Mo(110) (clean surface), reaction [C4H7O]* + Mo(PhEt)2 → [C4H7O]Mo(PhEt)* + PhEt (Mo(PhEt)2 = bis(ethylbenzene)molybdenum) at a full inhibitor layer of butanal (bound by butanal → C4H7O* + ½ H2; 5.9 per nm²), surface cell area 1.54 nm² | optB88-vdW//r²SCAN+rVV10 (remark: not checked against measurements; a product has no bond to the surface, and might desorb; the separated products may be too high) | energy of the separated products relative to the separated reactants: 1.60 eV
alpha-Al2O3 (R-3c), Ge on Al's site, charge -1, no free-carrier scattering, 1e20 defects/cm³ | PBEsol (partly with r²SCAN force constants) + T-matrix and Boltzmann transport (remark: the same calculation in r2SCAN missed its lab check on dopants that give free carriers; the defect's scattering is probably a little low) | mean phonon-defect scattering rate τ⁻¹ at a frequency of 2 THz: 1.1 ns⁻¹ | mean phonon-defect scattering rate τ⁻¹ at a frequency of 3 THz: 12 ns⁻¹ | mean phonon-defect scattering rate τ⁻¹ at a frequency of 4 THz: 200 ns⁻¹ | mean phonon-defect scattering rate τ⁻¹ at a frequency of 6 THz: 120 ns⁻¹ | mean phonon-defect scattering rate τ⁻¹ at a frequency of 8 THz: 140 ns⁻¹ | mean phonon-defect scattering rate τ⁻¹ at a frequency of 12 THz: 180 ns⁻¹
gaseous Al2Cl6, name: aluminium trichloride dimer | CCSD(T)//ωB97X-D3(BJ) | vertical IP: 12.01 eV | adiabatic IP: 11.08 eV
TaC (Fm-3m), Ni in solid solution, rich limits from the elemental reference phases or the onset of spontaneous vacancy formation, neglecting secondary compound phases | RPBE on r²SCAN geometries (remark: the same calculation in r2SCAN missed its lab check; this route is in doubt) | Q (V_Ta mechanism, equilibrium, Ta-rich, from the most stable site): 6.82 eV | activation energy for Ta-vacancy-mediated diffusion at equilibrium under C-rich conditions, referenced to the most stable site: 5.85 eV
silicon–carbon bond rupture by F⁻ together with NH4⁺ in water for the Si(OH)3–CH3 cluster representing a low-k organosilicate, 3 further explicit waters, etchant at 1 mol/L, its parts already together, an alternative to the lowest path found, dissociative path | DLPNO-CCSD(T)/CBS//B3LYP-D4 plus ωB97M-V/SMD solvation (remark: this method missed its lab check; rough, as a constrained structure stands in for a saddle) | free energy of activation ΔG_act (25 °C, max. rise from reactants or any prior minimum): 207.9 kJ mol⁻¹
a-SiO2 with an OH site density of 4.1 sites/nm², reaction O-H* + InMe3 → O-InMe2* + CH4 (InMe3 = trimethylindium) at a full inhibitor layer of (dimethylamino)trimethylsilane (bound by SiMe3(NMe2) + H* → SiC3H9* + C2H7N; 2.8 per nm²), 1.45 nm² supercell, gas pressure 10 Pa | transition-state theory on ωB97M-V//r²SCAN+rVV10 (remark: not checked against measurements; one patch of a glass that a learned potential made; the slab has a lower form; with estimated vibrations) | activation energy of the reaction from the adsorbed state, from the local Arrhenius slope at 250 °C: 1.30 eV | base-10 logarithm of the unimolecular rate constant from the adsorbed state in s⁻¹ at 250 °C: -3.1 | log10 of the rate constant of the reverse reaction in s⁻¹ at 250 °C: -5.7 | log10 of the reactive sticking coefficient at 250 °C: -13.7
rutile-structured TiO2 with Ti-site co-substitution of 1 Al and 1 Ta per 8-f.u. supercell, (110) layer lattice-matched by strain to RuO2, lowest in energy of the arrangements tried, Cm space group | r²SCAN+rVV10 (remark: not checked against measurements; for one orientation of the dopants) | strain energy relative to the unstrained cell: 86.4 meV per formula unit | average in-plane stress (tensile positive): 6.3 GPa | imposed in-plane lattice strain via the basal cell edge (+ = tensile): -2.50 % | imposed in-plane lattice strain via the c-axis length (+ = tensile): 5.04 %
zinc-blende AlAs (F-43m), O on As's site next to Si on Al's site, charge +1, C3v symmetry, local vibrational mode: the highest of 5, 2-fold degenerate | DFT (r2SCAN) | kinetic energy distribution (KED) fraction for the O atom in the defect: 0.75 | fractional contribution to the mode's kinetic energy from the largest contributor of 3 aluminum atoms 1.92 Å from the defect's oxygen: 0.07 | KE(Al)/KE(mode) for Al at 1.92 Å from defect O (2nd highest ratio of 3 such atoms): 0.07 | fraction of the mode's kinetic energy on an Al atom 1.92 Å from the defect's O (3rd largest fraction among 3 such atoms): 0.07
one N atom replacing one O atom in amorphous In-Zn oxide (In:Zn atomic ratio 2:1), 3-fold O site, pre-defect bonds to In of 2.09/2.09/2.12 Å | DFT (r2SCAN) (remark: a learned potential made the glass; not checked against measurements, and a related check on crystals missed; the RPA puts such levels lower in energy; one site in one model; includes a lasting rearrangement of the glass) | (1+/1-) level's depth below the conduction band minimum: -0.14 eV
isolated neutral Cd–Ba atom pair, lowest potential curve found, separated-atom asymptote set to zero | scalar-relativistic CCSD(T) (remark: not checked against measurements; less sure, as one determinant describes the pair poorly) | interaction potential at an internuclear distance of 0.6 Å: 2017.2 eV | interaction potential at an internuclear distance of 3.25 Å: 0.333 eV | interaction potential at an internuclear distance of 3.5 Å: 0.133 eV
scission of the Si-N bond of Si(NH2)3-N(SiH3)2 (a Si3N4 model cluster) by HF2⁻ in aqueous solution, microsolvated by 3 extra waters, 1 mol/L etchant, associative route | LC-ωPBE-D3(BJ)/SMD//B3LYP-D4 (remark: this method missed its lab check) | G(reactant complex) − G(separated reactants) at 25 °C: 21.2 kJ mol⁻¹ | ΔG_TS1 relative to the sum of the isolated reactants (Si–F bond making, T = 25 °C): 39.6 kJ mol⁻¹ | relative Gibbs energy of the intermediate adduct (25 °C, separated reactants taken as zero): -7.6 kJ mol⁻¹ | G(TS2) − G(separated reactants) for Si–N bond breaking with H transfer at 25 °C: 85.8 kJ mol⁻¹ | free energy of the product complex with respect to the isolated reactants at 25 °C: -18.2 kJ mol⁻¹
amorphous In-Ga-Zn oxide (In:Ga:Zn = 1:1:2), In atom (bonded to 6 O; 3.52 Å from the defect) at an O vacancy holding one H (charge -1; as H on metal; the missing O was bonded to 2 In and 2 Zn; nearest metals Zn at 1.6 Å, In at 1.9 Å, Zn at 2.3 Å, In at 2.8 Å and Zn at 3.5 Å) | HSE06 on r²SCAN geometries (remark: such values missed their lab check, which had only other elements; a learned potential made the glass; metals trap two of the electrons, and in HSE06 such forms are almost never as stable as charge +1; the sign means little, as η is near 1) | indium-115 quadrupolar coupling C_Q: -179 MHz
Si2H6 on O-precovered Ru(0001) (5.9 O/nm²), supercell area of 1.02 nm² | optB88-vdW//rev-vdW-DF2 (remark: the same calculation in rev-vdW-DF2 missed its lab check on clean surfaces; an adsorbate has partly split; it may split as it lands) | adsorption energy ΔE_ads (exothermic negative): -3.49 eV
Ta (Im-3m), Al on Ta's site next to a vacancy of Ta, in the lowest form on its migration path | DFT (r2SCAN) (remark: a rival form or path lies close; the same calculation in PBEsol missed its lab check) | relaxation volume: -10.9 Å³
Si3H8* dissociation to SiH3SiH2SiH2* + H* over Si-precovered, Si-terminated tetragonal MoSi2(112) (16.9 adatoms/nm²), supercell area of 1.24 nm² | harmonic transition-state theory on optB88-vdW//rev-vdW-DF2 (remark: the same calculation in rev-vdW-DF2 missed its lab check on clean surfaces' barriers; the surface itself rearranges; the layer rearranges into a lower form than its reference; the layer has a lower arrangement that the search missed; counts from the reactant's rearranged layer) | log10 of the forward rate constant in s⁻¹ at 200 °C: 6.3 | log10 of the forward rate constant in s⁻¹ at 300 °C: 7.2 | log10 of the forward rate constant in s⁻¹ at 400 °C: 7.9 | 300 °C reverse rate constant per site at unit coverages, log10(k/s⁻¹): -3.3
H2O_ads + O_ads → 2 OH_ads on the (111) surface of iridium | harmonic transition-state theory on RPBE//rev-vdW-DF2 | log10 of the forward reaction rate per site in s⁻¹ at unit coverages and 200 °C: 5.8 | log10 of the forward reaction rate per site in s⁻¹ at unit coverages and 300 °C: 6.9 | log10 of the forward reaction rate per site in s⁻¹ at unit coverages and 400 °C: 7.7
4H-SiC(0001) surface with one OH group bonded to each topmost Si, reaction O-H* + MoF6 → O-MoF5* + HF, 0.98 nm² supercell, gas pressure 10 Pa | transition-state theory on HSE06-D3(BJ)//r²SCAN+rVV10 (remark: r2SCAN+rVV10 missed its lab check on sticking probabilities; a higher saddle may lie on the way; an electron probably moves on adsorption; its electronic state is in doubt; on the hexagonally stacked one of this polytype's two terraces) | log10(r_net / s⁻¹) per site at 150 °C, competing reactions neglected: -0.3 | log10(r_net / s⁻¹) per site at 250 °C, competing reactions neglected: -0.5 | log10(r_net / s⁻¹) per site at 350 °C, competing reactions neglected: -0.5 | log10(r_net / s⁻¹) per site at 450 °C, competing reactions neglected: -0.5
H2SO4-mediated W–O bond scission in the WO3 model cluster WO2(OH)-OWO2OH in water, 3 additional explicit water molecules, 1 M preassociated etchant, incoming ligand binds to the metal first | LC-ωPBE-D3(BJ)/SMD//B3LYP-D4 (remark: this method missed its lab check; includes the metal's uptake of water; the metal may hold too few waters; forms with a further bridge, which can be much lower, were left out) | G(reactant complex) − G(separated reactants) at 25 °C: -6.4 kJ mol⁻¹ | ΔG_TS1 relative to the sum of the isolated reactants (W–O bond making, T = 25 °C): 5.7 kJ mol⁻¹ | G(first intermediate) − G(separated reactants) at 25 °C (intermediate with the bond intact and a new non-water group on the metal): -29.2 kJ mol⁻¹ | ΔG(separated reactants → transition state 2) for forming the W–O bond at 25 °C: -6.0 kJ mol⁻¹ | ΔG of the second intermediate vs. separated reactants (bond intact, new ligand other than H2O on the metal, 25 °C): -15.9 kJ mol⁻¹ | G(TS3, W-O breaking) − ΣG(isolated reactants) at 25 °C: 20.6 kJ mol⁻¹
Si cluster model SiH2(OH)-SiH3 undergoing Si-Si oxidation by aqueous peroxyacetic acid, stepwise oxidation mechanism, 3 additional explicit waters, etchant concentration 1 mol/L | LC-ωPBE-D3(BJ)/SMD//B3LYP-D4 (remark: this method missed its lab check) | free energy of activation ΔG_act (25 °C, max. rise from reactants or any prior minimum): 101.8 kJ mol⁻¹ | log10 of the reaction rate per bond in 1/s from the Eyring equation at 25 °C with 1 M etchant: -5.0
amorphous InGaZnO4 surface bearing 6.9 OH groups per nm², reaction O-In(NMe2)2* + H2O → O-In(NMe2)(OH)* + HNMe2 (co-reactant's ligand exchange; following O-H* + In(NMe2)3 → O-In(NMe2)2* + HNMe2; the grafted In is bonded to one O and one OH of the surface), 1.16 nm² supercell | HSE06-D3(BJ)//r²SCAN+rVV10 (remark: r2SCAN+rVV10 missed its lab check on barriers; a barrierless path may exist; one patch of a glass that a learned potential made) | activation barrier from the adsorbed state: 0.35 eV | ETS − E(separated reactants): -0.31 eV | backward barrier from the adsorbed products: 1.05 eV | overall kinetic barrier for reaction and desorption (largest cumulative climb between any state and a later one): 1.37 eV
gas-phase dissociation APTES → CH3CH2OSi(OCH2CH3)CH2CH2CH2NH2 + OEt, parent molecule: (3-aminopropyl)triethoxysilane | B2GP-PLYP-D3(BJ)//ωB97X-D3(BJ) (remark: not checked against measurements; a structure keeps a stray imaginary mode) | 0 K bond dissociation energy: 5.17 eV
hydroxylated rutile SnO2(110), with 4.7 terminal OH and 4.7 bridging OH per nm², after replacing 4.7 OH per nm² by Cl, removal of one surface atom as SnCl4(g), 1.29 nm² cell | r²SCAN+rVV10 (remark: not checked against measurements; an upper bound; sensitive to the slab's thickness) | lowest removal energy found among the sites, with any ligands supplied by the surface: 7.19 eV
perovskite SrTiO3 with 1 Ti replaced by Zr in a supercell of 8 formula units, stress-free, space group R3, pseudocubic axes a ≤ b ≤ c | PBEsol on r²SCAN+rVV10 geometries (remark: not checked against measurements) | ⟨Z*aa⟩ of Sr: 2.54 e | bb component of the Born effective charge tensor averaged over Sr sites: 2.54 e | average c-axis Born charge of strontium: 2.54 e | ⟨Z*aa⟩ of Ti: 6.64 e | bb component of the Born effective charge tensor averaged over Ti sites: 6.64 e | average c-axis Born charge of titanium: 6.64 e
TiSi(210) slab with one F atom substituted at the Si site 0.7 Å below its Si/Ti-terminated surface, axes b < c < a, F relaxes off the site | r²SCAN+rVV10 on rescaled rev-vdW-DF2 geometries (remark: the same calculation in rev-vdW-DF2 missed its lab check on pure metals) | substitutional formation energy E_f (μ_F from gaseous HF minus 1/2 H2, μ_Si from bulk solid Si): 0.45 eV | segregation energy relative to the equivalent site 5.0 Å below the surface (negative if this site is favored): -0.93 eV
AlN, point defect H_{i}, q = -1, defect density 1×10²⁰ cm⁻³, without phonon-carrier scattering, orientational average | r²SCAN + T-matrix and Boltzmann transport (remark: this method missed its lab check on dopants that give free carriers; the defect's scattering is probably a little low) | κ_lat(200 K): 476 W/mK | κ_lat(400 K): 185 W/mK | κ_lat(600 K): 116 W/mK
gaseous CFClI2⁻, doublet, anion of: chlorofluorodiiodomethane | ωB97X-D3(BJ) | net Hirshfeld spin population at the F site: 0.03 | net Hirshfeld spin population at the Cl site: 0.07 | minimum I atomic spin population (Hirshfeld): 0.15 | maximum Hirshfeld spin population on a single I atom: 0.41
gas-phase reaction AlMe2(OiPr) + HF → AlMeF(OiPr) + CH4 | CCSD(T)//PBE0-D3(BJ) (remark: not checked against measurements; the reactants first form a complex; the barrier from the reactants' complex may be much higher) | Δ‡H (one step, 298 K, from separated reactants): -14.5 kJ mol⁻¹
Si–O bond scission in aqueous SiF3-OSiH3, a molecular model of SiO2, by H2O with the aid of HF, microsolvated by 3 extra waters, 1 mol/L etchant, associative route | ωB97M-V/SMD//B3LYP-D4 (remark: this method missed its lab check) | electronic part (gas phase) of the Gibbs activation barrier at 25 °C: 42.1 kJ mol⁻¹ | implicit solvation contribution to the free energy barrier at 25 °C: 18.4 kJ mol⁻¹ | ZPE contribution to ΔG‡ at 25 °C: -10.4 kJ mol⁻¹ | thermal enthalpy contribution to the Gibbs free energy of activation at 25 °C: -1.9 kJ mol⁻¹ | ΔG‡ − ΔH‡ at 25 °C (entropic term, −TΔS‡): 3.0 kJ mol⁻¹
(La, Ta)-codoped t-ZrO2 (P42/nmc) with dopants on 3.12% and 3.12% of cation sites, respectively, stress-free, Zr30LaTaO64 SQS supercell, one configuration | r²SCAN+rVV10 (remark: this method missed its lab check) | energy relative to the polar orthorhombic Pca2_1 phase: 23.1 meV per formula unit
isolated neutral Cr–Sr atom pair, lowest potential curve found, separated-atom asymptote set to zero | scalar-relativistic LDA (remark: not checked against measurements) | interaction potential at an internuclear distance of 0.25 Å: 9466.2 eV | interaction potential at an internuclear distance of 0.3 Å: 6256.5 eV | interaction potential at an internuclear distance of 0.35 Å: 4230.8 eV | interaction potential at an internuclear distance of 0.4 Å: 2900.7 eV | interaction potential at an internuclear distance of 0.45 Å: 2066.5 eV | interaction potential at an internuclear distance of 0.5 Å: 1518.8 eV
free-standing 1T-HfS2 monolayer with S at the Hf site | hybrid DFT (HSE06) | equilibrium charge state at midgap: 0.00 e | q_max (stable charge states): 0.00 e | lowest accessible stable charge state q: -2 e
bare β-Si3N4(0001), band of the symmetric C-H stretch of CH3 bonded to N (3 modes per cell) at the reacting site after the step Hf(NEtMe)4 → Hf(NEtMe)3* + NEtMe*, 1.5 nm² cell | DFT-PBEsol (remark: such values missed their lab check in r2SCAN+rVV10; the product may have lower forms) | intensity-weighted band center in the harmonic approximation: 2887 cm⁻¹